First-principles data

Ta3N5 (space group Cmcm) by r2SCAN with independent particles and HSE06's gap, at 589 nm → Δn at 589 nm (for hν < direct Eg) 0.174, n at 589 nm (for ħω < direct Eg) 3.21
Ag3Na2Sb5Te10 (space group C2/m, no. 12) by r2SCAN → formation enthalpy -0.26 eV atom⁻¹
Ba2CuN2Rh (space group Pmmm, no. 47) by phonons alone in r2SCAN, at 300 K → r2SCAN electron mean free path at 300 K 14.0 nm
AuNa3Se2 (space group R-3c, no. 167) by r2SCAN+rVV10 → mean atomic volume 25.2 Å³ per atom